Calculations on the etch step Cl2(g) → Cl (on 1 O) + Cl (on 2 Ga), with the surface's O-Ga formed (Cl2 breaking its Cl-Cl bond) on β-Ga₂O₃(010) (clean surface) (simulation cell of 1.37 nm²) with r²SCAN+rVV10 (remark: the surface is metastable, as it has a lower form) yield a TS bond distance of the Cl–Cl bond cleaved in the reaction of 2.24 angstrom.